Calculated properties

RPBE run on Ca2Pd8As (P4/mmm), compare: mixture finished: RPBE band gap = 0.00 eV